DFT results

SevenNet-l3i5 (machine-learned potential) gives Zr₂CoCu (Pm) ([001] axis strained uniaxially by -1.5%) an energy relative to the unstrained cell of 0.446 meV/atom and a uniaxial stress, positive in tension of -0.554 GPa. MACE-MPA-0 (machine-learned potential) predicts that ordered W₀.₅Mo₀.₅O₃ (P4cc) (-2.4% biaxial strain parallel to (001)) has an energy relative to the unstrained cell of 8.444 meV/atom and a mean in-plane stress, positive in tension of -4.087 GPa. r²SCAN predicts that Ni₃Au₂Cd₃ (Pmmm) (+0.8% biaxial strain parallel to (001)) has an energy relative to the unstrained cell of 0.901 meV/atom and a mean in-plane stress, positive in tension of 1.187 GPa. MACE-MPA-0 (machine-learned potential) predicts that delafossite AgTaN2 (R-3m) (-1% biaxial strain in the (0001) plane) has an energy relative to the unstrained cell of 3.282 meV/atom and a mean in-plane stress, positive in tension of -3.871 GPa. PBEsol+D3(BJ) predicts that ordered In₀.₂₅Ga₀.₇₅Sb (P3m1) ((0001)-plane biaxial strain: +3%, cell clamped out of plane) has an energy relative to the unstrained cell of 18.62 meV/atom and a mean in-plane stress, positive in tension of 3.385 GPa. r²SCAN predicts that CdZn₂O₃ (Imm2) (+1.5% biaxial strain parallel to (001)) has an energy relative to the unstrained cell of 1.300 meV/atom and a mean in-plane stress, positive in tension of 1.039 GPa. PET-OMat-S (machine-learned potential) predicts that Ni₆MnO₈ (R-3m) ((0001)-plane biaxial strain: +1%, cell clamped out of plane) has an energy relative to the unstrained cell of 2.350 meV/atom and a mean in-plane stress, positive in tension of 3.659 GPa. EAM (force field) gives W₅Mo₂ (Fmmm) ([010] axis strained uniaxially by +3.6%) an energy relative to the unstrained cell of 23.70 meV/atom and a uniaxial stress, positive in tension of 13.37 GPa. MACE-MPA-0 (machine-learned potential) predicts that Ga₂BP₃ (Imm2) (+3% biaxial strain parallel to (001)) has an energy relative to the unstrained cell of 11.36 meV/atom and a mean in-plane stress, positive in tension of 3.377 GPa. r²SCAN predicts that SnSiO4 (Cc) (-1.2% uniaxial strain along [010]) has an energy relative to the unstrained cell of 0.558 meV/atom and a uniaxial stress, positive in tension of -0.575 GPa. PBE gives ordered Si₀.₅Ge₀.₅ (P-3m1) (+1.6% biaxial strain parallel to (11-20)) an energy relative to the unstrained cell of 5.856 meV/atom and a mean in-plane stress, positive in tension of 2.642 GPa. PBE predicts that a 2D sheet of TiSnSe₄ (ε_biax = +2% in plane) has an energy relative to the unstrained cell of 6.003 meV/atom and a mean in-plane stress, positive in tension of 1.315 N/m. PET-OMAD-S (machine-learned potential) gives ZrRuSi (P-62m) (-1% biaxial strain parallel to (0001)) an energy relative to the unstrained cell of 2.072 meV/atom and a mean in-plane stress, positive in tension of -2.181 GPa. GFN1-xTB (tight binding) gives MoSSe (P63mc) (+2.4% biaxial strain in the (0001) plane, other dimensions held) (remark: doubtful: it relaxed to a cell whose proportions differ from the given one's by over 8%) an energy relative to the unstrained cell of 11.28 meV/atom and a mean in-plane stress, positive in tension of 3.804 GPa. bond-order (force field) predicts that cadmoselite (cadmium(II) selenide) ([0001] axis strained uniaxially by -1%) has an energy relative to the unstrained cell of 0.487 meV/atom and a uniaxial stress, positive in tension of -0.593 GPa. AM05 predicts that a 2D sheet of WSSe (ε_biax = +3% in plane) has an energy relative to the unstrained cell of 26.27 meV/atom and a mean in-plane stress, positive in tension of 4.411 N/m. PET-MAD-S 1.6 (machine-learned potential) predicts that LiC (Immm) (+3% uniaxial strain along [001]) has an energy relative to the unstrained cell of 2.548 meV/atom and a uniaxial stress, positive in tension of 2.333 GPa. PBEsol predicts that inverse spinel cadmium indium oxide (Imma) ((001)-plane biaxial strain: +1.5%, cell clamped out of plane) (remark: doubtful) has an energy relative to the unstrained cell of 5.288 meV/atom. PET-OMat-S (machine-learned potential) gives RhCo₃Ni₄Al₈ (P4/mmm) (+0.75% [110]/[001] shear strain) an energy relative to the unstrained cell of 0.271 meV/atom and a shear stress of 0.935 GPa. PET-OMat-S+D3(BJ) (machine-learned potential) gives ordered InTe₀.₅Se₀.₂₅S₀.₂₅ (P3m1) ([11-20] axis strained uniaxially by -1%) an energy relative to the unstrained cell of 0.482 meV/atom and a uniaxial stress, positive in tension of -0.496 GPa. MEAM (force field) predicts that Si₁₁C (Cm) (+4.5% [010]/[001] shear strain) has an energy relative to the unstrained cell of 6.415 meV/atom and a shear stress of 2.522 GPa. MACE-MPA-0 (machine-learned potential) gives Ag₂S (disilver sulfide) (Cmcm) ((001)-plane biaxial strain: -1.5%, cell clamped out of plane) (remark: doubtful: it relaxed to a cell whose proportions differ from the given one's by over 8%) an energy relative to the unstrained cell of 3.263 meV/atom and a mean in-plane stress, positive in tension of -1.584 GPa. rigid-ion Morse (force field) predicts that corundum-type chromium sesquioxide (+2% biaxial strain parallel to (10-10)) has an energy relative to the unstrained cell of 9.556 meV/atom and a mean in-plane stress, positive in tension of 7.708 GPa. GFN1-xTB (tight binding) gives a 2D sheet of WS₂ (tungsten(IV) sulfide) (uniaxial strain ε_yy = -1.5%, y in-plane and ⊥ shortest lattice vector) an energy relative to the unstrained cell of 2.881 meV/atom and a uniaxial stress, positive in tension of -2.074 N/m.